crystal & space group & case & method & remark & surface energy γ [J m-2] & experiment \\
\hline
KBaScWO$_{6}$(210) & F$\bar{4}$3m, no. 216 & - & r²SCAN & - & 1.25 & - \\
NaMgSF(001) & Pnma, no. 62 & - & r²SCAN & - & 0.29 & - \\
Cu$_{2}$O (dicopper oxide) & C2/m, no. 12 & (71$\bar{1}$) slab & r2SCAN+U+rVV10 & may be polar & 1.08 & - \\
MgIn2S4 & Fd-3m & (210) surface & r2SCAN+rVV10 & - & 0.72 & - \\
Ta4S9 & R3m & (0001) surface & r2SCAN+rVV10 & - & 0.10 & - \\
Hf$_{3}$Zr$_{9}$O$_{23}$(011) & P1, no. 1 & - & r²SCAN & - & 1.29 & - \\
Sc$_{2}$Hf$_{2}$ZrGe$_{3}$(011) & Cmcm, no. 63 & - & r²SCAN & - & 1.61 & - \\
Ga$_{37}$As$_{34}$(10$\bar{1}$0) & P3m1, no. 156 & - & r2SCAN+rVV10 & - & 0.67 & - \\
V4ZnSi7 & C2/c & (20-1) surface & r²SCAN & - & 2.04 & - \\
TiAs (titanium monoarsenide) & P6$_{3}$/mmc, no. 194 & (10$\bar{1}$1) slab & r²SCAN & - & 1.31 & - \\
In$_{8}$Bi(2$\bar{1}$$\bar{1}$2) & P$\bar{3}$1m, no. 162 & - & r2SCAN+rVV10 & - & 0.51 & - \\
PbMg2O4 & P4122 & (211) surface & r²SCAN & may be polar & 1.41 & - \\
Nb$_{2}$Mo$_{7}$C$_{6}$O$_{2}$N$_{2}$(10$\bar{1}$3) & P6$_{3}$/mmc, no. 194 & - & r²SCAN & perhaps lowered by a distortion & 3.07 & - \\
Au$_{3}$TaTe$_{4}$(100) & P$\bar{4}$3m, no. 215 & - & r2SCAN+rVV10 & may be polar & 0.53 & - \\
SrY$_{2}$Al$_{2}$Ge$_{2}$Te$_{3}$(112) & Cm, no. 8 & - & r2SCAN+rVV10 & - & 0.70 & - \\
CuMoO4 & C2/m & (001) surface & r2SCAN+U+rVV10 & - & 0.31 & - \\
GeSiB5 & C2 & (100) surface & r²SCAN & - & 2.28 & - \\
ThCu$_{2}$Si$_{2}$(116) & I4/mmm, no. 139 & - & r²SCAN & - & 1.53 & - \\
SrLa$_{2}$Cu$_{2}$O$_{7}$(110) & I4mm, no. 107 & - & r²SCAN & - & 1.19 & - \\
Cs$_{2}$AgYBr$_{4}$Cl$_{2}$(112) & I4/mmm, no. 139 & - & r2SCAN+rVV10 & - & 0.29 & - \\
Al2O3 & P63/mmc & (0001) surface & r²SCAN & - & 1.81 & Al2O3 (phase not stated): mean surface energy = 0.905 J/m² (polycrystal) \\
Ta$_{3}$VN$_{4}$(10$\bar{1}$0) & P$\bar{6}$m2, no. 187 & - & r²SCAN & - & 3.02 & - \\
Ni3Nb7O20 & Cmmm & (110) surface & r²SCAN & - & 1.08 & - \\
Mg$_{3}$Co(10$\bar{1}$0) & P6$_{3}$cm, no. 185 & - & r²SCAN & - & 0.90 & - \\